trigonal Ge2Sc2Te5 (P3m1, #156) | SCAN (remark: doubtful: it includes the strain energy of another functional's geometry) | energy measured from that of the P-3m1 ordering with an unlike-pair fraction of 29% 2.033 meV per atom